DFT results

Formula & Space group & Method & Volume [Å³/atom] \\
\hline
monoclinic HgInSb & C2/m & r²SCAN & 27.4 \\